Simulation summary

Formula  Symmetry  Method  Volume [Å³ per atom]
V4WRu  P4/mmm  GGA-PBEsol  13.4